DFT results

PET-MAD-S 1.6 (machine-learned potential) run on ordered Hf0.5Zr0.5Se2, 2D form, isotropic in-plane strain of +2% finished: wavenumber of the lowest-lying optical phonon at the Brillouin zone centre (negative if imaginary) = 53.72 cm-1
PET-OMAD-S (machine-learned potential) run on ordered ZrAs1.25P0.75 (space group Pm) finished: wavenumber of the lowest-lying optical phonon at the Brillouin zone centre (negative if imaginary) = 93.14 cm-1
MACE-MPA-0 (machine-learned potential) run on CrMoLi4O8 (space group Amm2) finished: wavenumber of the lowest-lying optical phonon at the Brillouin zone centre (negative if imaginary) = 64.30 cm-1
CHGNet 0.3.0 (machine-learned potential) run on elemental silver (space group P6/mmm) finished: wavenumber of the lowest-lying optical phonon at the Brillouin zone centre (negative if imaginary) = -32.38 cm-1
DFT-PBEsol run on titanium orthosilicate (space group Cmmm), using the SnSiO4 cell parameters finished: wavenumber of the lowest-lying optical phonon at the Brillouin zone centre (negative if imaginary) = -136.7 cm-1
DFT (LDA) run on ordered In0.5Ga0.5Sb (space group P3m1), (10-10) plane strained biaxially by -3%, remaining dimensions unchanged finished: wavenumber of the lowest-lying optical phonon at the Brillouin zone centre (negative if imaginary) = 15.92 cm-1
SevenNet-l3i5 (machine-learned potential) run on Ga4ScYN6 (space group Cm) finished: wavenumber of the lowest-lying optical phonon at the Brillouin zone centre (negative if imaginary) = 122.0 cm-1
GFN1-xTB (tight binding) run on 3R-molybdenum diselenide, (0001) plane strained biaxially by -3%, remaining dimensions unchanged (remark: doubtful: it relaxed to a cell whose proportions differ from the given one's by over 8%) finished: wavenumber of the lowest-lying optical phonon at the Brillouin zone centre (negative if imaginary) = 137.0 cm-1
PBE+D3(BJ) run on TeSe (space group P3221), (0001) plane strained biaxially by +1.6%, remaining dimensions unchanged finished: wavenumber of the lowest-lying optical phonon at the Brillouin zone centre (negative if imaginary) = 40.42 cm-1
PET-MAD-S 1.6 (machine-learned potential) run on ordered Sc0.25Al0.75N (space group Pm-3m), uniaxial [110] strain of +1% finished: wavenumber of the lowest-lying optical phonon at the Brillouin zone centre (negative if imaginary) = 265.4 cm-1
SevenNet-0 (machine-learned potential) run on delafossite silver cobalt oxide (space group R-3m) finished: wavenumber of the lowest-lying optical phonon at the Brillouin zone centre (negative if imaginary) = -39.36 cm-1
PET-OMAD-S (machine-learned potential) run on Ca4CCl4 (space group I4/mmm) finished: wavenumber of the lowest-lying optical phonon at the Brillouin zone centre (negative if imaginary) = 48.02 cm-1
PET-OMat-S (machine-learned potential) run on MgCd5S2Se4 (space group P3m1) finished: wavenumber of the lowest-lying optical phonon at the Brillouin zone centre (negative if imaginary) = 23.75 cm-1
DFT-PBE run on Heusler TaRu2Al (space group Fm-3m), at 5 GPa finished: wavenumber of the lowest-lying optical phonon at the Brillouin zone centre (negative if imaginary) = 177.1 cm-1
DFT-PBEsol run on Zr2LaNaO6 (space group Imm2), uniaxial [010] strain of +2% finished: wavenumber of the lowest-lying optical phonon at the Brillouin zone centre (negative if imaginary) = -28.27 cm-1, relative permittivity εr (electronic contribution, averaged over directions) = 4.835, directionally averaged long-wavelength refractive index = 2.199
MACE-MPA-0 (machine-learned potential) run on GeSSe, sheet, +1.5% biaxial strain in its plane finished: wavenumber of the lowest-lying optical phonon at the Brillouin zone centre (negative if imaginary) = 119.3 cm-1
DFT-PBEsol run on ordered Mg0.75Zn0.25Se (space group C2/m) finished: wavenumber of the lowest-lying optical phonon at the Brillouin zone centre (negative if imaginary) = 69.81 cm-1
DFT-PBEsol run on potassium aluminum molybdate (space group P-3m1), external pressure of 1.5 GPa finished: wavenumber of the lowest-lying optical phonon at the Brillouin zone centre (negative if imaginary) = -35.19 cm-1, relative permittivity εr (electronic contribution, averaged over directions) = 3.191, directionally averaged long-wavelength refractive index = 1.786, optical birefringence (extraordinary minus ordinary) = -0.045
DFT (LDA) run on Ga2InAs3 (space group P3m1) finished: wavenumber of the lowest-lying optical phonon at the Brillouin zone centre (negative if imaginary) = 44.17 cm-1
DFT (LDA) run on beta-lead difluoride finished: wavenumber of the lowest-lying optical phonon at the Brillouin zone centre (negative if imaginary) = 125.6 cm-1, relative permittivity εr (electronic contribution, averaged over directions) = 3.458, directionally averaged long-wavelength refractive index = 1.859, optical birefringence (extraordinary minus ordinary) = 0.000 [experiment: electronic permittivity 2.9 (fluorite, approximate value), refractive index 1.766 (at 589 nm, cation coordination 8, mean if anisotropic)]
PET-OMat-S (machine-learned potential) run on Li2VNbO6 (space group Fm-3m) finished: wavenumber of the lowest-lying optical phonon at the Brillouin zone centre (negative if imaginary) = -274.5 cm-1
PET-OMAD-S (machine-learned potential) run on GaCa2Ge (space group Amm2) finished: wavenumber of the lowest-lying optical phonon at the Brillouin zone centre (negative if imaginary) = 109.4 cm-1
SevenNet-0 (machine-learned potential) run on NiCo3SiGe (space group P3m1) finished: wavenumber of the lowest-lying optical phonon at the Brillouin zone centre (negative if imaginary) = 99.12 cm-1
DFT-PBE run on lead monoxide, 2D form finished: wavenumber of the lowest-lying optical phonon at the Brillouin zone centre (negative if imaginary) = 75.97 cm-1